* In2Al2As2PSb [Amm2, no. 38]: PBEsol (remark: doubtful: the gap is so narrow that the bands may be inverted) harmonic average of the effective mass of holes over crystal directions 0.088 mₑ
* Ge2Sb2Te5 [Cm]: PBEsol cell volume per atom 29.9 A^3/atom
* Mo2S2SeTe [Pm, no. 6]: SevenNet-0+D3(BJ) (machine-learned potential) cell volume per atom 20.0 A^3/atom
* MgCdZn2S4 [P3m1, no. 156], neutral antisite zinc on the cadmium sublattice, 32-site supercell: PBE avg. 1NN radial relaxation around the defect (+ outward, − inward) -0.151 Å, largest displacement of a host atom 0.169 Å
* BaSnS2, (010) film, approximately 12 Å thick: PBEsol length of lattice vector a 6.045 Å, cell length b 6.197 Å, mean NN distance 2.684 Å, out-of-plane distance between the outermost atoms 9.136 Å
* Cu2WS4, sheet: PBEsol+U electron affinity 4.19 eV
* TaNbN [P3m1], (11-20) surface, 7.7 Å film: PBE (remark: doubtful: it includes the strain energy of another functional's geometry) surface energy 2.61 J/m2
* FeAs4(001) surface [C2/c, no. 15], film 8.9 angstroms in thickness: PBEsol (remark: doubtful) work function Φ 4.87 eV